DFT results

Compound  Symmetry  Case  Theory  Remark  Effective carrier density derived from the magnitude of the averaged Hall coefficient at 295 K [×10²² cm⁻³]  Carrier Hall mobility normalised to a mean free path of 1 nm at 295 K [cm2/V·s]
Lu2Ni2In  P4/mbm, #127  after r2SCAN structural relaxation  LAK + Boltzmann transport with a constant mean free path  the same calculation in r2SCAN missed its lab check  11.0  0.351